| formula | symmetry | case | theory | remark | result |
|---|---|---|---|---|---|
| bixbyite In2O3 | - | N–Mo defect pair (N_O–Mo_In), global-minimum configuration found for each charge state | DD-r2SCAN | the supercell may bias an open shell's anisotropy; not checked against measurements | min. slope of formation energy vs. (001) biaxial tensile strain across orientational variants of the defect, q = +1, E_F = VBM 15 meV/%; upper bound over defect orientations of the formation energy change per unit tensile biaxial strain in the (001) plane, charge +1, Fermi level at VBM 53 meV/%; dE_f/dε for uniaxial stress ∥ [110] (ε > 0 in tension, q = +1, E_F = E_VBM, min. over orientations) -2 meV/%; formation energy change per unit tensile strain under [110] uniaxial stress, highest value over orientations, q = +1, E_F at the valence band maximum 26 meV/% |
| wurtzite ZnO | - | Ru replacing Zn, charge 0, spin 2, about Cs symmetry, nucleus: Ru with 4 O at 2.08 to 2.21 Å, part of the defect and with the most spin | HSE06 | not checked against measurements | C_Q(¹⁰¹Ru) -187 MHz; EFG asymmetry parameter η 0.39 |
| amorphous multicomponent oxide with In, Ga and Zn cations in a mole ratio of 2:1:2 | - | Ga atom (bonded to 4 O; to 5 O without the defect; 3.87 Å from the defect) at interstitial H (charge +1; as a hydroxyl; nearest metals Zn at 2.5 Å, In at 2.7 Å, Zn at 2.7 Å, In at 2.8 Å and In at 3.5 Å) | LAK on r2SCAN geometries | such values missed their lab check; a learned potential made the glass; includes a lasting rearrangement of the glass; the sign means little, as η is near 1 | ⁷¹Ga quadrupolar coupling constant C_Q -20.1 MHz |
| amorphous gallium zinc oxide with an atomic Ga:Zn ratio of 1:5 | - | Zn atom (with a share of the trapped electrons; neighbours O at 1.96, 1.99 and 2.08 Å; nearest metal Zn at 2.48 Å; 1.87 Å from the defect) at an O vacancy (charge 0; the missing O was bonded to 4 Zn; nearest metals Zn at 1.5 Å, Zn at 1.5 Å, Zn at 1.9 Å, Zn at 2.4 Å and Zn at 3.4 Å) | LAK ΔSCF on r2SCAN geometries | not checked against measurements; a learned potential made the glass | ΔBE(Zn 2p) relative to the Zn mean in the defect-free film 0.33 eV |
| pristine W(110) | - | surface W atom (bonded to 10 W, and to Al of the adsorbate; level with the adsorbate-free surface's top heavy atom) beside intact adsorbed AlMe2Cl, coverage = 0.88/nm2 | RPBE ΔSCF on r2SCAN+rVV10 geometries | its lab check passed, but had no case like this; at best metastable, as a reacted form is lower | W 4f7/2 binding energy (referenced to the Fermi level, calibrated to one measured line) 31.05 eV; W 4f7/2 chemical shift referenced to the substrate's own W 4f7/2 line -0.34 eV |
| wurtzite GaN with Be on 4.17% of the cation sites and Zr on 4.17% of the cation sites | - | stress-free, one quasi-random Ga44Be2Zr2N48 cell, uniform polarization reversal through the layered hexagonal structure | PBEsol | not checked against measurements | ferroelectric switching barrier 407.4 meV per formula unit; end-point energy difference of the switching path (final minus initial) at fixed dopant arrangement -1.3 meV per formula unit; ferroelectric polarization P_s along c, half of the total reversal 2P_s 132.5 μC/cm2 |
| monoclinic HfO2 | P21/c, monoclinic | Y–In defect pair (Y_Hf–In_Hf), charge -1, spin 1/2, about C1 symmetry, nucleus: O with 3 Hf at 2.06 to 2.13 Å, 2.54 Å from the atom with the most spin | r2SCAN on HSE06 geometries | this charge is never the stable one | ¹⁷O quadrupole coupling constant -1.28 MHz; local spin population from Voronoi analysis 0.089 electrons |
| AlN | P63mc, hexagonal | aluminum recoil atom, wurtzite lattice, 4 N nearest neighbours, simulation cell of 192 atoms at 0 K, initial velocity at roughly 3° to [10-10] and 59° to the direction towards a bonded neighbour, along a line passing 0.5 Å from the N atom 3.6 Å in front, a single 97.2 eV recoil event | PBEsol on r2SCAN geometries | not checked against measurements | excess energy of the relaxed damaged cell over the undamaged cell 10.87 eV |
| 180° ferroelectric domain wall lying in the (10-10) plane of wurtzite Ga0.833La0.167N | - | zigzag inversion domain boundary (IDB*), single random configuration of 216 sites | r2SCAN on r2SCAN+rVV10 geometries | not checked against measurements | wall energy 209 mJ/m²; mean domain-wall motion barrier (rigid planar wall, one step) 481 mJ/m² |
| p(2×2) asymmetric-dimer reconstruction of clean Ge(100) | - | C atom (in CH3; bonded to 3 H, and to Ge of the surface) of the adsorbed product of the step AlMe3 → AlMe2* + Me*, coverage = 0.78/nm2 | HSE06 ΔSCF on r2SCAN+rVV10 geometries | its lab check passed, but had no case like this; the product may have lower forms | C 1s binding energy (referenced to the vacuum level of the adsorbate-free surface, calibrated to one measured line) 288.57 eV |
| CH3NC(CH3)NCH2 on the Co/Si-terminated (110) surface of CoSi2 | - | - | r2SCAN+rVV10//rev-vdW-DF2 | the same calculation in rev-vdW-DF2 missed its lab check | binding energy to the surface (negative if bound) -3.74 eV; formation energy taking CH4(g), NH3(g) and H2(g) as reference states 3.18 eV |
| bare Mo(110) surface | - | one impact of a neutral 25 eV Xe atom, normal incidence, aimed 0.1 Å from the topmost Mo atom, impact parameters 0.10 Å to top-layer Mo and 1.47 Å to Mo lying 2.1 Å below the top, slab temperature 0 K, depth measured from the topmost host atom (negative above it) | r2SCAN molecular dynamics | one trajectory, not a mean | nearest-neighbor distance d_NN of the projectile at 84.9 fs 3.02 Å; nearest-neighbor distance d_NN of the projectile at 128.6 fs 3.06 Å; nearest-neighbor distance d_NN of the projectile at 211.8 fs 3.19 Å; nearest-neighbor distance d_NN of the projectile at 294.2 fs 2.69 Å; nearest-neighbor distance d_NN of the projectile at 358.3 fs 2.93 Å; nearest-neighbor distance d_NN of the projectile at 407.1 fs 4.31 Å |
| polar orthorhombic (space group No. 29) Hf0.5Zr0.5O2 co-substituted with Al (6.25% of cation sites) and Gd (6.25% of cation sites) plus compensating O-site vacancies (3.12% of O sites) | - | stress-free, single Hf14Zr14Al2Gd2O62 special quasirandom structure, lowest-barrier path found without constraints for polarization reversal in 32 formula units | LDA | not checked against measurements | ferroelectric switching barrier 41.7 meV per formula unit |
| TMS-functionalized α-cristobalite SiO2(101) with 2.4 O-TMS and 2.4 OH per nm² | - | C atom (in a molecule with no bond to the surface; bonded to 3 H and C; one of 2 alike) of intact adsorbed 3-hexyne, coverage = 0.61/nm2 | r2SCAN on r2SCAN+rVV10 geometries | one of several forms of this termination; at best metastable, as a reacted form is lower | ground-state Bader charge of C 0.01 e; q_Bader(C) with the core hole (hole charge included) -1.09 e; gain in QTAIM electron population of the adsorbate due to the core hole (exaggerates the charge transfer) 0.07; highest minus lowest initial-state C 1s core-level shift (CLS) among like atoms 0.20 eV |
| amorphous indium gallium oxide with an atomic In:Ga ratio of 2:1 | - | O atom (bonded to 4 In; to 3 In and 1 Ga without the defect; 2.27 Å from the defect) at an O vacancy (charge +2; the missing O was bonded to 4 In; nearest metals In at 1.8 Å, In at 2.3 Å, In at 2.5 Å, In at 2.8 Å and Ga at 3.5 Å) | HSE06 on r2SCAN geometries | such values missed their lab check; a learned potential made the glass; includes a lasting rearrangement of the glass | ¹⁷O quadrupolar coupling constant C_Q 5.38 MHz |
| the reaction Al(dmap)Cl2* → AlCl2* + dmap* on Al/Cu-terminated θ-CuAl2(101) | - | dmap: 1-dimethylamino-2-propoxide | r2SCAN+rVV10//rev-vdW-DF2 | the same calculation in rev-vdW-DF2 missed its lab check | forward activation barrier from the adsorbed reactant 1.55 eV; apparent activation barrier, referenced to the gas-phase reactant -0.40 eV |
| amorphous Al2O3 with 7.2 OH per nm² | - | surface O atom (bonded to H and Al, and to Mo of the adsorbate; 0.5 Å below the adsorbate-free surface's top heavy atom) beside intact adsorbed MoCl5, coverage 0.90 per nm² | PBEsol ΔSCF on r2SCAN+rVV10 geometries | its lab check passed, but had no case like this; one small patch, and a learned potential made the glass; the surface is metastable, as it has a lower form | O 1s binding energy (referenced to the vacuum level of the adsorbate-free surface, calibrated to one measured line) 537.28 eV; O 1s chemical shift referenced to the substrate's own O 1s line 1.24 eV |
| beta-Si3N4 | P63/m | Hf on Si's site next to Mg on Si's site, charge -1, spin 1/2, about Cs symmetry, nucleus: N with 1 Si at 1.69 Å, 1 Hf at 1.98 Å and 1 Mg at 2.01 Å, with the most spin | HSE06 | - | nitrogen-14 hyperfine interaction tensor eigenvalue closest to zero -16.0 MHz; ¹⁴N A-tensor eigenvalue of intermediate magnitude -16.9 MHz; ¹⁴N HFC tensor principal value of greatest magnitude 87.7 MHz; core-polarization correction to the ¹⁴N Fermi-contact hyperfine coupling -34.4 MHz |
| TaN | P-62m | S trapped at a vacancy of N, S next to 5 Ta and 2 N, including the vacancy's formation, S taken from H2S with release of H2, removed N referred to the pure element | PBEsol on rescaled r2SCAN geometries | not checked against measurements | solution energy E_sol excluding zero-point energy 4.30 eV; E_sol incl. r2SCAN ZPE 4.25 eV |
| intermediate in the aqueous oxidation of the Ge-Si bond of GeH2-Si on an edge of a ten-atom cage cut from silicon and capped with H, as on a (100) face, with Si elsewhere (a cluster model of SiGe) by peracetic acid | - | 3 further explicit waters, etchant at 1 mol/L, multistep oxidation; at this point: with the bond whole | B3LYP-D4/C-PCM | - | d(Ge–Si) for the bond to the leaving group 2.403 Å |
| amorphous gallium zinc oxide with an atomic Ga:Zn ratio of 1:2 | - | O atom (bonded to 1 Ga and 2 Zn at 1.83 to 2.06 Å), quenched sample no. 5, free of defects | HSE06 on r2SCAN geometries | such values missed their lab check; a learned potential made the glass | ¹⁷O quadrupolar coupling constant C_Q 4.27 MHz |
| zinc-blende AlAs | F-43m, cubic | vacancy–C defect pair (V_As–C_As), charge 0, Cs symmetry, local vibrational mode: the highest of 11 found about its light atoms, mainly a stretch of Al-C | r²SCAN | the defect has a further local mode, which wasn't calculated | harmonic vibrational frequency 683 1/cm; vibrational wavenumber in the harmonic approximation using a cell with 64 sites and a single k point 694 1/cm; ω_harm (¹²C → ¹³C at the defect's C) 661 1/cm |
| Ru(0001), with a quarter layer of O in hcp hollows (2×2) | - | surface Ru atom (bonded to 9 Ru, and to C of the adsorbate; 1.2 Å below the adsorbate-free surface's top heavy atom) beside the adsorbed product of the step InMe3 → InMe2* + Me*, coverage 0.99 per nm² | r2SCAN on r2SCAN+rVV10 geometries | the product may have lower forms | ground-state Bader charge of Ru 0.13 e; q_Bader(Ru) with the core hole (hole charge included) -0.20 e |
| gaseous HCOF | - | name: formyl fluoride | binary-encounter-Bethe (BEB) theory on G0W0 levels//ωB97X-D3(BJ) | not checked against measurements | total electron ionization cross section at 15 eV 0.118 Å²; total electron ionization cross section at 20 eV 0.713 Å²; total electron ionization cross section at 30 eV 2.12 Å²; total electron ionization cross section at 50 eV 3.65 Å²; total electron ionization cross section at 70 eV 4.27 Å²; total electron ionization cross section at 100 eV 4.52 Å² |
| Pd2Al3 | P-3m1, trigonal | freestanding [10-10]-oriented nanowire, 0.74 nm in diameter,, 20 atoms per unit cell, composition Al12Pd8 | r²SCAN | not checked against measurements; partly reconstructed from the ideal cut; a lower structure may have been missed | energy per atom relative to the bulk crystal at 0 K 0.880 eV/atom; excess energy normalized by the nominal surface area at 0 K 1.65 J/m² |
| rocksalt CaO with 4 Ca replaced by Ba in a supercell of 16 formula units | - | single stress-free SQS, space group P1, pseudocubic axes a ≤ b ≤ c, single-domain response at 0 K and constant strain | r2SCAN+rVV10 with PBEsol's Born charges and ε∞ | this method missed its lab check | average static dielectric constant 23.8; a-axis static dielectric constant 25.0; ε_b(0) 23.9; c-axis static κ 22.4 |
| MoP | P-6m2 | Mg migration by the vacancy mechanism, on Mo's site, paired with a vacancy of Mo | r²SCAN | not checked against measurements; a structure wasn't relaxed in its final electronic state | binding energy of the solute–vacancy pair (positive values mean binding) 0.20 eV |
| the reactant complex of the gas-phase ligand exchange GaH2(C2H5) + AlH3 → GaH3 + AlH2(C2H5) | - | singlet | ωB97M-V//ωB97X-D3(BJ) | not checked against measurements | relative enthalpy ΔH at 298 K (isolated reactants taken as zero) -122.9 kJ/mol |
| the reaction AlH(CH3)2* → Al(CH3)2* + H* on Al/Sc-terminated Al3Sc(111) precovered with 8.6 CH3 per nm² | - | 1.16 nm² cell | rev-vdW-DF2 | this method missed its lab check on clean surfaces' barriers | forward activation barrier from the adsorbed reactant 0.96 eV; reverse reaction barrier with respect to separately adsorbed products 0.93 eV; apparent activation barrier, referenced to the gas-phase reactant 0.38 eV |
| amorphous As2Se3 | - | one NO molecule, at one cell's lowest site, centred 2.76 Å from the nearest atom of the undisturbed glass, closest contact N to Se 2.90 Å | rev-vdW-DF2 on r2SCAN+rVV10 geometries | not checked against measurements; a learned potential made the glass; the search can miss sites where the gas takes an electron or reacts | solution energy E_sol (gas-phase reference, negative = bound) -0.42 eV |
| the reaction SiH2I2* → SiHI2* + H* on Si-terminated tetragonal MoSi2(112) precovered with 1.8 C6H6 per nm² | - | 1.65 nm² cell | optB88-vdW//rev-vdW-DF2 | the same calculation in rev-vdW-DF2 missed its lab check on clean surfaces' barriers; the clean surface was searched harder than the layer; the clean surface's cell may differ in width | ΔE_a,app (covered − clean), with gas-phase reference states -0.04 eV |
| aqueous [Cr(C5H7O2)(OH)(H2O)3]⁺ | - | octahedral, quartet, ligand bound by 2 carbonyl O; ligand, in any protonation state: acetylacetonate | B3LYP-D4/C-PCM with no outer waters | - | internuclear distance between the most positively charged H and the O bonded to it 0.972 Å; zero-point vibrational energy 526.2 kJ/mol; CN_Cr 6 |